First-principles data

With ωB97M-V//ωB97X-D3(BJ), we obtain for gaseous Rh(PF3)2 (name: bis(trifluorophosphine)rhodium) a ΔE for anion relaxation from the neutral equilibrium structure of -0.71 eV.
Calculations on gaseous Rh(OAc) (name: (acetato)rhodium) with ωB97M-V//ωB97X-D3(BJ) (remark: a ground state's spin is unsure) yield a ΔE for anion relaxation from the neutral equilibrium structure of -0.11 eV.
Calculations on gaseous InCl2(OEt) (name: dichloro(ethoxo)indium) with ωB97M-V//ωB97X-D3(BJ) yield a ΔE for anion relaxation from the neutral equilibrium structure of -1.36 eV.
Calculations on gaseous Te(NMe2) (name: (dimethylamido)tellurium) with ωB97M-V//ωB97X-D3(BJ) yield a ΔE for anion relaxation from the neutral equilibrium structure of -0.40 eV.
With ωB97M-V//ωB97X-D3(BJ), we obtain for gaseous FeF2(CO)3 (name: tricarbonyldifluoroiron) (remark: a ground state's spin is unsure; spin-contaminated) a ΔE for anion relaxation from the neutral equilibrium structure of -1.36 eV.
Calculations on gaseous MnCl2 (name: manganese dichloride) with ωB97M-V//ωB97X-D3(BJ) yield a ΔE for anion relaxation from the neutral equilibrium structure of -0.02 eV.
Calculations on gaseous W(CO)2(NH3) (name: amminedicarbonyltungsten) with ωB97M-V//ωB97X-D3(BJ) (remark: spin-contaminated) yield a ΔE for anion relaxation from the neutral equilibrium structure of 0.02 eV.
With ωB97M-V//ωB97X-D3(BJ), we obtain for gaseous Ti(NEtMe)2 (name: bis(ethylmethylamido)titanium) (remark: spin-contaminated) a ΔE for anion relaxation from the neutral equilibrium structure of -0.08 eV.
With ωB97M-V//ωB97X-D3(BJ), we obtain for gaseous Fe(dmbd) (name: (2,3-dimethylbutadiene)iron) (remark: a ground state's spin is unsure; spin-contaminated; the ion may have a lower form) a ΔE for anion relaxation from the neutral equilibrium structure of 0.05 eV.
Calculations on gaseous Sn(acac) (name: (acetylacetonato)tin) with ωB97M-V//ωB97X-D3(BJ) (remark: a ground state's spin is unsure) yield a ΔE for anion relaxation from the neutral equilibrium structure of -0.32 eV.
Calculations on gaseous TiCl3(OEt) (name: trichloro(ethoxo)titanium) with ωB97M-V//ωB97X-D3(BJ) yield a ΔE for anion relaxation from the neutral equilibrium structure of -0.72 eV.
With ωB97M-V//ωB97X-D3(BJ), we obtain for gaseous RhCl2 (name: rhodium dichloride) a ΔE for anion relaxation from the neutral equilibrium structure of -0.14 eV.
Calculations on gaseous SnCl3(NEt2) (name: trichloro(diethylamido)tin) with ωB97M-V//ωB97X-D3(BJ) yield a ΔE for anion relaxation from the neutral equilibrium structure of -1.43 eV.
With ωB97M-V//ωB97X-D3(BJ), we obtain for gaseous Zn(OiPr) (name: isopropoxozinc) a ΔE for anion relaxation from the neutral equilibrium structure of -0.23 eV.
Calculations on gaseous Fe(C4H6)(CO)2 (name: (butadiene)dicarbonyliron) with ωB97M-V//ωB97X-D3(BJ) (remark: a ground state's spin is unsure; spin-contaminated) yield a ΔE for anion relaxation from the neutral equilibrium structure of -0.40 eV.